r²SCAN run on monoclinic AuO (P21/c) finished: average distance from the Au site to its first coordination shell = 2.023 Å
r²SCAN run on monoclinic Au6RbCsSe4 (Cm) finished: average distance from the Au site to its first coordination shell = 3.073 Å